Computed values

α-cristobalite SiO2(101) slab with 4.9 Si-H terminations per nm² of surface, reaction Si-H* + MoCl5 → Si-Cl* + MoHCl4, cell footprint 1.63 nm² by optB88-vdW//r2SCAN+rVV10 (remark: not checked against measurements) -> energy of the adsorbed products relative to the separated reactants -0.64 eV, reaction energy including product desorption, relative to the separated reactants -0.17 eV, energy cost of desorbing the volatile by-product 0.47 eV
bare C54-TiSi2(001), reaction [C5H4N]* + MoO2Cl2 → Cl* + [C5H4N]MoO2Cl* at a full inhibitor layer of pyridine (bound by pyridine → C5H4N* + H*; 3.8 per nm²), 1.57 nm² cell by optB88-vdW//r2SCAN+rVV10 (remark: not checked against measurements; the slab has a lower form) -> energy of the adsorbed products relative to the separated reactants -0.29 eV
bond scission in adsorbed C2H4 to give 2 CH2* on Mo(321) by optB88-vdW//rev-vdW-DF2 (remark: not checked against measurements) -> reaction energy with each species adsorbed separately 0.07 eV
Ru(PF3)5* → Ru(PF3)4* + PF3* on Ru(0001) precovered with 7.5 O atoms/nm², 1.59 nm² of surface per periodic cell by optB88-vdW//rev-vdW-DF2 (remark: this method puts whole depositions too far uphill; an adsorbed state may be short-lived) -> reaction energy with each species adsorbed separately -1.07 eV
step Ni(CH3CH(CH2)NC(CH3)NCH(CH3)CH3)* → Ni* + CH3CH(CH2)NC(CH3)NCH(CH3)CH3* on the Al/Ni-terminated NiAl(110) surface by optB88-vdW//rev-vdW-DF2 (remark: this method puts whole depositions too far uphill) -> reaction energy with each species adsorbed separately 0.17 eV
Si(110), with one F on each top Si atom, etch step (*Si)SiF3 + *Si-F → *Si-*Si + SiF4(g) (SiF4 leaving, with a neighbour's F; once the site has reacted with 2 F2), 1.25 nm² cell by r2SCAN+rVV10 (remark: this method missed its lab check on desorption; may include the relief of strain in an etched pit) -> ΔE_rxn (to separated products) -0.67 eV, energy required to desorb the volatile reaction product 0.36 eV
amorphous Si3N4 with 4.3 NH2 and 4.3 NH per nm², reaction N-H* + MoO2Cl2 → N-MoO2Cl* + HCl at a full inhibitor layer of CF3C2H4SH (bound by CF3C2H4SH + NH2* → C3H4SF3* + NH3; 3.4 per nm²), 1.16 nm² cell by HSE06-D3(BJ)//r2SCAN+rVV10 (remark: not checked against measurements; its edge-sharing tetrahedra may be unusually reactive; one patch of a glass that a learned potential made; the slab has a lower form) -> energy of the adsorbed products relative to the separated reactants 0.54 eV
the reaction Cu(CF3C(O)CC(CF3)O)(vtms)* → Cu(vtms)* + CF3C(O)CC(CF3)O* on Cu(111), vtms: vinyltrimethylsilane, SiC5H12 by rev-vdW-DF2 (remark: this method puts whole depositions too far uphill) -> reaction energy with each species adsorbed separately 0.21 eV